Relaxed structures from a DFT study of Si on P's site at the Ga core of the perfect 60° dislocation in GaP (F-43m)

They can include metastable forms and reference structures, such as a clean host or a free molecule. Learned potentials proposed many of the starting structures, and made any amorphous part.

The host after the guest has left (288 Ga and 288 P atoms), relaxed in r2SCAN:
576
Lattice="18.2202 -18.9769 -0.8794 21.7806 18.9769 0.4988 0 0 15.4207" pbc="T T T"
P 23.888 -0.401 -0.218
P 22.129 -3.561 0.003
Ga 17.622 -2.77 -0.014
Ga 24.344 -2.747 0.006
P 20.072 -6.721 0.144
Ga 22.29 -5.93 0.124
P 15.473 -3.608 0.068
P 19.857 -16.21 0.186
Ga 15.51 -15.412 0.24
Ga 22.149 -15.413 0.187
P 22.303 -13.041 0.216
Ga 24.577 -12.281 0.234
Ga 17.872 -12.247 0.243
P 17.91 -9.887 0.244
P 24.624 -9.884 0.212
Ga 20.127 -9.087 0.202
P 26.878 -6.656 0.188
Ga 15.638 -5.954 0.202
Ga 29.129 -5.771 0.248
P 29.152 -3.31 0.16
P 15.653 -13.056 0.301
Ga 26.878 -9.079 0.251
P 10.665 -0.661 0.265
Ga 13.528 -9.119 0.36
P 13.472 -6.792 0.361
Ga 11.188 -2.93 0.386
Ga 31.584 -2.675 0.438
P 11.33 -9.894 0.483
Ga 9.108 -6.133 0.589
P 38.896 -0.423 0.618
P 6.886 -6.787 0.695
P 9.098 -3.846 0.707
P 32.204 -0.33 0.683
Ga 34.583 0.438 0.656
Ga 4.987 -2.751 0.842
P 35.057 2.768 0.801
Ga 33.121 6.772 0.928
P 5.529 -0.433 1.032
Ga 7.877 0.295 1.043
Ga 1.181 0.422 1
Ga 30.888 3.818 1.012
P 30.896 6.11 1.026
P 8.495 2.628 1.106
Ga 28.669 9.876 1.128
P 28.744 3.01 1.185
Ga 10.917 3.313 1.232
P 10.885 5.77 1.212
Ga 26.493 6.822 1.232
P 13.135 9.078 1.23
P 26.459 9.142 1.237
P 24.337 5.95 1.325
Ga 13.129 6.652 1.283
P 19.877 9.074 1.333
Ga 15.39 9.869 1.299
Ga 22.093 9.88 1.312
P 22.149 12.242 1.335
P 15.451 12.264 1.297
Ga 17.723 13.028 1.343
Ga 24.363 13.067 1.302
P 15.627 2.723 1.414
Ga 17.842 3.537 1.445
Ga 24.463 3.599 1.392
P 17.698 5.908 1.362
Ga 19.915 6.707 1.364
P 17.916 15.4 1.394
P 24.537 15.422 1.374
Ga 20.205 16.209 1.41
P 13.866 -0.515 1.498
P 22.317 2.75 1.47
Ga 16.015 0.365 1.596
P 20.539 -0.423 1.682
P 27.17 -0.344 1.713
Ga 22.712 0.403 1.665
P 18.763 -3.573 1.935
Ga 20.951 -2.77 1.901
P 25.579 -3.514 1.977
Ga 14.349 -2.813 1.977
Ga 27.833 -2.66 2.03
Ga 29.06 0.873 2.011
Ga 18.793 -15.405 2.121
Ga 21.199 -12.246 2.144
P 21.246 -9.875 2.132
Ga 23.487 -9.091 2.13
P 16.749 -6.742 2.13
P 23.451 -6.709 2.068
Ga 18.939 -5.932 2.064
Ga 25.687 -5.898 2.093
P 16.543 -16.231 2.154
P 18.956 -13.042 2.163
Ga 14.603 -12.237 2.245
P 28 -9.922 2.197
Ga 16.813 -9.093 2.177
P 30.266 -6.624 2.205
P 14.617 -9.899 2.272
Ga 12.373 -6.033 2.305
Ga 32.555 -5.894 2.338
P 12.258 -3.714 2.292
Ga 10.228 -9.159 2.435
P 32.708 -3.501 2.375
Ga 35.059 -2.764 2.446
P 10.203 -6.856 2.49
Ga 5.845 -5.971 2.647
P 35.584 -0.427 2.56
Ga 37.877 0.404 2.554
P 5.933 -3.633 2.745
Ga 8.146 -2.974 2.675
Ga 31.357 0.709 2.685
Ga 34.109 3.65 2.761
P 34.179 5.975 2.833
P 2.219 -0.4 2.918
P 31.911 2.968 2.882
P 8.765 -0.708 2.997
Ga 4.511 0.41 2.954
P 5.018 2.75 2.991
Ga 7.37 3.472 3.027
P 7.47 5.87 3.048
Ga 29.801 6.833 2.987
P 29.775 9.141 3.035
Ga 27.656 3.762 3.14
P 27.607 6.074 3.139
Ga 9.755 6.622 3.119
Ga 12.011 9.917 3.138
P 12.176 2.607 3.197
P 14.306 5.881 3.233
P 16.522 9.071 3.235
P 23.186 9.09 3.236
Ga 25.377 9.915 3.178
P 25.412 12.255 3.216
Ga 12.622 0.236 3.316
P 25.576 2.8 3.323
Ga 14.413 3.49 3.301
P 21.04 5.919 3.298
Ga 16.545 6.688 3.275
Ga 23.23 6.735 3.255
Ga 18.761 9.861 3.258
P 18.826 12.233 3.268
Ga 21.067 13.037 3.269
P 21.265 15.401 3.326
Ga 23.513 16.24 3.313
P 19.005 2.745 3.398
Ga 21.192 3.556 3.382
P 17.198 -0.43 3.568
P 23.859 -0.417 3.639
Ga 19.373 0.39 3.569
Ga 25.992 0.474 3.599
Ga 17.622 -2.77 3.841
P 15.472 -3.609 3.923
P 22.126 -3.567 3.858
Ga 24.343 -2.76 3.864
P 19.863 -16.209 4.039
Ga 22.152 -15.412 4.041
P 20.07 -6.723 3.999
P 26.883 -6.653 4.044
Ga 22.288 -5.934 3.98
P 29.172 -3.302 4.024
Ga 15.512 -15.417 4.099
P 22.305 -13.04 4.07
Ga 24.578 -12.28 4.089
Ga 17.872 -12.249 4.098
P 17.91 -9.888 4.099
P 24.626 -9.883 4.067
Ga 20.126 -9.089 4.058
Ga 26.88 -9.078 4.107
Ga 15.637 -5.955 4.057
Ga 29.136 -5.765 4.105
P 10.663 -0.662 4.121
P 15.656 -13.059 4.157
Ga 13.527 -9.121 4.215
P 13.471 -6.794 4.216
Ga 11.187 -2.931 4.241
P 11.33 -9.899 4.339
Ga 31.627 -2.647 4.304
Ga 9.107 -6.134 4.444
P 38.924 -0.426 4.462
P 32.289 -0.329 4.519
Ga 34.589 0.422 4.504
P 6.884 -6.787 4.55
P 9.097 -3.846 4.563
Ga 4.983 -2.75 4.697
P 35.071 2.757 4.661
Ga 30.898 3.802 4.849
Ga 33.118 6.766 4.784
P 5.523 -0.431 4.888
Ga 7.873 0.296 4.899
Ga 1.196 0.423 4.85
P 30.895 6.1 4.889
P 8.493 2.628 4.961
P 28.748 2.991 5.046
Ga 28.667 9.876 4.985
Ga 10.916 3.313 5.087
P 10.884 5.769 5.067
Ga 13.129 6.651 5.138
Ga 26.5 6.801 5.085
P 13.135 9.077 5.086
P 26.461 9.127 5.087
P 15.455 12.257 5.147
P 17.697 5.91 5.218
P 24.339 5.943 5.178
Ga 19.914 6.708 5.22
P 19.875 9.076 5.188
Ga 15.391 9.865 5.152
Ga 22.09 9.883 5.169
P 22.146 12.246 5.191
Ga 17.725 13.026 5.197
Ga 24.36 13.07 5.155
P 17.925 15.395 5.245
P 24.533 15.426 5.229
P 15.627 2.723 5.27
P 22.321 2.748 5.323
Ga 17.842 3.538 5.302
Ga 24.473 3.591 5.25
Ga 20.213 16.209 5.262
P 13.867 -0.515 5.352
Ga 16.017 0.365 5.45
P 20.528 -0.426 5.535
Ga 22.696 0.4 5.525
P 27.18 -0.345 5.566
P 18.76 -3.576 5.789
P 25.579 -3.516 5.834
Ga 14.35 -2.813 5.832
Ga 20.947 -2.773 5.755
P 23.451 -6.71 5.923
Ga 18.937 -5.935 5.919
Ga 25.687 -5.899 5.949
Ga 27.834 -2.658 5.882
Ga 29.104 0.837 5.852
P 16.559 -16.231 6.007
Ga 18.801 -15.404 5.976
P 18.96 -13.041 6.017
Ga 21.201 -12.246 5.999
P 21.247 -9.875 5.987
Ga 16.811 -9.095 6.032
Ga 23.488 -9.092 5.985
P 16.747 -6.744 5.984
Ga 14.6 -12.241 6.098
P 14.616 -9.903 6.127
P 28 -9.922 6.053
P 30.269 -6.625 6.061
P 12.258 -3.714 6.146
Ga 12.373 -6.033 6.16
Ga 32.561 -5.906 6.188
P 32.733 -3.526 6.223
Ga 10.226 -9.16 6.289
P 10.203 -6.856 6.345
Ga 35.079 -2.765 6.3
P 35.653 -0.436 6.384
Ga 37.913 0.401 6.397
Ga 5.844 -5.968 6.501
Ga 8.145 -2.972 6.529
Ga 31.411 0.661 6.498
P 5.932 -3.631 6.599
Ga 34.097 3.639 6.609
P 31.9 2.946 6.735
P 34.177 5.967 6.688
P 2.21 -0.398 6.783
Ga 4.505 0.41 6.814
P 5.016 2.749 6.848
Ga 29.797 6.832 6.84
P 8.765 -0.706 6.851
Ga 7.369 3.471 6.883
P 7.469 5.869 6.904
P 29.773 9.141 6.89
Ga 27.669 3.74 7.02
P 27.608 6.058 6.995
Ga 9.754 6.621 6.974
Ga 12.01 9.917 6.993
Ga 25.376 9.918 7.023
P 12.176 2.607 7.053
P 14.307 5.882 7.088
Ga 16.545 6.691 7.132
Ga 23.233 6.731 7.108
P 16.52 9.075 7.093
P 23.186 9.088 7.088
Ga 18.76 9.864 7.115
P 18.824 12.237 7.127
P 25.411 12.258 7.065
Ga 21.065 13.041 7.127
Ga 12.624 0.237 7.17
P 25.58 2.787 7.178
Ga 14.413 3.49 7.157
Ga 21.198 3.555 7.237
P 21.041 5.918 7.152
P 21.26 15.406 7.188
Ga 23.509 16.241 7.172
P 19.009 2.745 7.253
P 17.196 -0.43 7.424
Ga 19.37 0.39 7.426
Ga 25.984 0.454 7.448
P 23.845 -0.421 7.488
P 22.121 -3.571 7.712
Ga 17.621 -2.771 7.696
Ga 24.335 -2.762 7.718
Ga 22.285 -5.937 7.835
P 15.472 -3.609 7.778
P 19.861 -16.209 7.899
Ga 15.518 -15.415 7.947
Ga 22.15 -15.413 7.899
P 22.304 -13.041 7.927
Ga 24.577 -12.281 7.945
P 24.625 -9.884 7.923
Ga 20.125 -9.09 7.912
P 20.068 -6.726 7.854
P 26.883 -6.654 7.899
Ga 15.637 -5.955 7.912
P 29.179 -3.299 7.873
P 15.659 -13.059 8.009
Ga 17.873 -12.249 7.952
P 17.909 -9.889 7.954
Ga 26.88 -9.078 7.962
Ga 29.136 -5.761 7.958
P 10.664 -0.66 7.975
Ga 13.526 -9.121 8.068
P 13.471 -6.794 8.07
Ga 11.187 -2.929 8.096
Ga 31.648 -2.671 8.139
P 11.329 -9.899 8.193
Ga 9.108 -6.132 8.298
P 32.428 -0.394 8.28
P 38.9 -0.421 8.34
Ga 34.669 0.408 8.315
P 6.885 -6.783 8.404
P 9.098 -3.844 8.417
P 35.084 2.752 8.504
Ga 4.984 -2.75 8.552
Ga 33.113 6.766 8.633
P 5.524 -0.432 8.744
Ga 1.182 0.423 8.719
Ga 30.869 3.799 8.682
P 30.891 6.098 8.741
Ga 7.874 0.296 8.754
P 8.493 2.628 8.817
Ga 28.666 9.881 8.838
Ga 10.916 3.314 8.942
P 10.884 5.77 8.922
Ga 26.491 6.821 8.924
P 13.135 9.078 8.941
P 26.457 9.143 8.934
P 28.724 3 8.951
P 24.341 5.94 9.031
Ga 13.129 6.652 8.993
P 19.876 9.076 9.043
Ga 15.39 9.869 9.012
Ga 22.092 9.882 9.022
P 22.147 12.245 9.046
P 15.451 12.263 9.012
Ga 24.362 13.067 9.01
P 15.628 2.724 9.124
Ga 24.486 3.585 9.108
P 17.698 5.91 9.073
Ga 19.916 6.707 9.074
Ga 17.721 13.03 9.058
P 17.917 15.401 9.115
P 24.534 15.423 9.084
Ga 20.205 16.213 9.126
P 13.868 -0.514 9.207
P 22.327 2.75 9.18
Ga 17.843 3.538 9.156
Ga 16.017 0.366 9.306
P 20.528 -0.426 9.392
P 27.145 -0.362 9.397
Ga 22.696 0.401 9.379
P 18.76 -3.576 9.645
Ga 20.948 -2.773 9.611
P 25.566 -3.526 9.687
Ga 14.351 -2.812 9.687
Ga 27.814 -2.653 9.709
Ga 29.109 0.788 9.659
Ga 18.795 -15.405 9.835
P 21.244 -9.878 9.842
Ga 23.485 -9.095 9.84
P 16.747 -6.744 9.84
P 23.446 -6.716 9.778
Ga 18.937 -5.935 9.774
Ga 25.68 -5.905 9.802
P 16.547 -16.23 9.867
P 18.957 -13.043 9.873
Ga 14.601 -12.241 9.948
Ga 21.198 -12.248 9.855
P 27.999 -9.922 9.908
Ga 16.811 -9.095 9.886
P 30.265 -6.624 9.917
P 14.616 -9.902 9.98
Ga 12.375 -6.03 10.014
P 12.259 -3.712 10.001
Ga 10.23 -9.154 10.141
Ga 32.553 -5.896 10.055
P 32.706 -3.504 10.105
Ga 31.429 0.64 10.11
P 10.205 -6.851 10.199
Ga 35.055 -2.764 10.168
P 35.584 -0.427 10.283
Ga 37.877 0.405 10.283
Ga 5.845 -5.969 10.357
Ga 8.146 -2.973 10.385
Ga 34.095 3.64 10.441
P 5.933 -3.632 10.455
P 31.907 2.916 10.542
P 34.178 5.967 10.534
P 2.213 -0.4 10.64
P 8.766 -0.707 10.706
Ga 4.506 0.41 10.67
P 5.016 2.749 10.704
Ga 7.37 3.472 10.739
Ga 29.796 6.847 10.687
P 29.777 9.153 10.744
P 7.469 5.869 10.759
Ga 9.754 6.622 10.829
Ga 12.01 9.917 10.848
P 12.177 2.607 10.907
Ga 27.659 3.836 10.854
P 14.307 5.881 10.944
P 27.589 6.131 10.851
P 16.522 9.073 10.948
P 23.187 9.089 10.943
Ga 25.378 9.915 10.881
P 25.413 12.255 10.922
Ga 12.624 0.237 11.026
P 25.603 2.788 11.037
Ga 14.413 3.49 11.012
P 21.043 5.918 11.007
Ga 16.546 6.69 10.987
Ga 23.234 6.733 10.959
Ga 18.762 9.863 10.97
P 18.825 12.235 10.983
Ga 21.066 13.039 10.982
P 21.262 15.403 11.043
Ga 23.511 16.239 11.027
P 19.008 2.745 11.108
Ga 21.196 3.555 11.089
P 17.199 -0.429 11.281
Ga 19.374 0.391 11.284
Ga 25.964 0.425 11.284
P 23.826 -0.424 11.358
P 15.473 -3.608 11.633
P 22.121 -3.571 11.568
Ga 17.622 -2.77 11.552
Ga 24.336 -2.763 11.575
P 20.068 -6.726 11.71
Ga 22.285 -5.938 11.69
P 29.146 -3.312 11.718
P 19.859 -16.21 11.755
Ga 15.511 -15.412 11.804
Ga 22.15 -15.414 11.755
P 22.303 -13.041 11.782
Ga 24.576 -12.282 11.8
Ga 17.871 -12.248 11.807
P 17.908 -9.889 11.809
P 24.623 -9.885 11.778
Ga 20.125 -9.091 11.768
Ga 26.877 -9.08 11.818
P 26.875 -6.658 11.754
Ga 15.638 -5.954 11.767
Ga 29.125 -5.771 11.812
P 10.665 -0.66 11.83
P 15.653 -13.056 11.865
Ga 13.529 -9.119 11.922
P 13.472 -6.792 11.925
P 11.331 -9.894 12.045
Ga 11.188 -2.929 11.951
Ga 31.566 -2.674 12.017
Ga 9.109 -6.132 12.154
P 38.901 -0.425 12.197
P 32.147 -0.315 12.15
Ga 34.562 0.445 12.201
Ga 28.854 0.903 12.162
P 6.886 -6.783 12.261
P 9.099 -3.844 12.273
Ga 4.985 -2.751 12.408
P 35.058 2.771 12.36
Ga 30.895 3.808 12.468
Ga 33.12 6.773 12.478
P 5.526 -0.433 12.599
Ga 7.875 0.295 12.609
Ga 1.184 0.422 12.574
P 30.899 6.105 12.583
P 8.494 2.628 12.672
Ga 28.668 9.881 12.695
P 28.728 3.11 12.797
Ga 10.916 3.313 12.797
P 10.884 5.77 12.777
Ga 13.129 6.652 12.848
Ga 26.488 6.83 12.801
P 13.135 9.077 12.796
P 26.457 9.149 12.802
Ga 24.476 3.591 12.939
P 17.699 5.909 12.928
P 24.338 5.945 12.886
Ga 19.916 6.707 12.928
P 19.877 9.075 12.898
Ga 15.39 9.867 12.867
Ga 22.093 9.88 12.877
P 22.148 12.243 12.901
P 15.452 12.261 12.866
Ga 17.723 13.027 12.913
Ga 24.363 13.066 12.866
P 24.536 15.421 12.939
P 15.628 2.723 12.98
P 22.322 2.751 13.034
Ga 17.843 3.538 13.011
P 17.916 15.399 12.969
Ga 20.205 16.208 12.98
P 13.868 -0.515 13.063
Ga 16.017 0.365 13.162
P 20.531 -0.425 13.254
P 27.247 -0.308 13.303
Ga 22.698 0.404 13.252
P 18.762 -3.574 13.501
P 25.58 -3.507 13.544
Ga 14.35 -2.813 13.542
Ga 20.949 -2.772 13.467
P 23.451 -6.708 13.633
Ga 18.939 -5.933 13.63
Ga 27.827 -2.631 13.569
P 16.54 -16.231 13.72
Ga 18.793 -15.405 13.688
P 18.955 -13.042 13.728
Ga 21.198 -12.246 13.71
P 21.246 -9.875 13.698
Ga 16.813 -9.093 13.742
Ga 23.487 -9.09 13.696
P 16.748 -6.742 13.695
Ga 25.687 -5.892 13.658
Ga 14.605 -12.235 13.807
P 14.616 -9.898 13.837
P 27.999 -9.923 13.763
P 30.263 -6.625 13.77
Ga 12.374 -6.032 13.87
Ga 32.551 -5.897 13.904
P 12.259 -3.714 13.857
P 32.701 -3.502 13.943
Ga 10.228 -9.159 13.997
Ga 35.051 -2.761 14.015
P 10.204 -6.855 14.055
P 35.554 -0.419 14.123
Ga 37.862 0.405 14.123
Ga 5.846 -5.969 14.213
Ga 8.147 -2.973 14.24
Ga 31.76 0.759 14.156
P 5.935 -3.632 14.31
Ga 34.115 3.665 14.31
P 31.874 3.025 14.418
P 34.175 5.986 14.393
P 2.215 -0.402 14.493
Ga 4.508 0.409 14.525
Ga 29.796 6.829 14.54
P 8.768 -0.707 14.561
P 5.017 2.748 14.559
Ga 7.37 3.471 14.594
P 7.469 5.869 14.614
P 29.776 9.139 14.597
Ga 27.634 3.783 14.728
P 27.596 6.093 14.714
Ga 9.755 6.621 14.685
Ga 12.009 9.916 14.703
Ga 25.376 9.921 14.743
P 12.177 2.607 14.763
P 14.307 5.881 14.799
Ga 16.546 6.689 14.842
Ga 23.232 6.732 14.816
P 16.522 9.073 14.803
P 23.187 9.088 14.799
Ga 18.762 9.861 14.825
P 18.827 12.233 14.837
P 25.413 12.259 14.781
Ga 21.068 13.037 14.837
Ga 12.624 0.236 14.881
P 25.566 2.812 14.892
Ga 14.413 3.49 14.867
Ga 21.195 3.558 14.944
P 21.04 5.919 14.863
P 21.263 15.401 14.897
Ga 23.512 16.237 14.881
P 19.007 2.745 14.963
P 17.197 -0.43 15.137
Ga 19.371 0.39 15.14
Ga 26.033 0.499 15.141
